Computed values

| compound | space group | functional | result |
|---|---|---|---|
| ordered MgSe0.2S0.8 | C2/m, no. 12 | DFT-r2SCAN | ρ 3.00 g/cm3; formation energy ΔE_cp relative to the most competing phases 10 meV/atom; E_coh per atom 3.92 eV/atom |
| La2Co2Ag | Cmmm, no. 65 | DFT-r2SCAN | ρ 7.36 g/cm3; formation energy ΔE_cp relative to the most competing phases 49 meV/atom; E_coh per atom 4.12 eV/atom; Fermi-level density of states 0.54 per eV per atom |
| Ba2Nb5O9 | P4/mmm, no. 123 | DFT-r2SCAN | ρ 6.86 g/cm3; formation energy ΔE_cp relative to the most competing phases -11 meV/atom; E_coh per atom 6.68 eV/atom; Fermi-level density of states 0.14 per eV per atom |
| MgMo3S4 | P-1, no. 2 | DFT-r2SCAN | ρ 5.15 g/cm3; formation energy ΔE_cp relative to the most competing phases -16 meV/atom; E_coh per atom 4.79 eV/atom |
| Mg3Te2Se | Cc, no. 9 | r2SCAN+rVV10 | ρ 3.67 g/cm3; formation energy ΔE_cp relative to the most competing phases 18 meV/atom; E_coh per atom 3.35 eV/atom |
| NiThO3 | Pnma, no. 62 | r2SCAN+U | ρ 9.26 g/cm3; formation energy ΔE_cp relative to the most competing phases 102 meV/atom |
| H6SiC3ONF5 | Pnma, no. 62 | DFT-r2SCAN | ρ 1.64 g/cm3; formation energy ΔE_cp relative to the most competing phases 477 meV/atom; E_coh per atom 4.23 eV/atom |
| Nb2CoB2 | P4/mbm, no. 127 | DFT-r2SCAN | ρ 7.81 g/cm3; formation energy ΔE_cp relative to the most competing phases 18 meV/atom; E_coh per atom 6.66 eV/atom; Fermi-level density of states 0.31 per eV per atom |